Formula; System; Functional; Remark; Result
Si(100)-(2×1), with one H on each dimer atom; gain peak (mostly the antisymmetric C-H stretch of CH3 bonded to Si) in the infrared difference spectrum (after less before, reacting groups only, field normal to the surface, 20 cm-1 line width) of the step Si-H* + SiMe3(NMe2) → Si-SiMe3* + HNMe2, 1.2 nm² cell; r2SCAN+rVV10; the product may have lower forms; harmonic wavenumber 3087 cm-1
α-cristobalite SiO2(101) with 4.9 Si-H per nm²; "band of the bend of SiH bonded to three O (mixed with the motion of the slab's own bonds; 16 modes per cell), 1.6 nm² cell"; DFT (PBEsol); such values missed their lab check in r2SCAN+rVV10; harmonic vibrational frequency (intensity-weighted average) 810 cm-1